Simulation summary

PBEsol gives P diffusion in bulk Ir (remark: the same calculation in r2SCAN missed its lab check) a vacancy-mediated migration barrier of substitutional P on Ir sites, as an P–vacancy pair of 1.59 eV.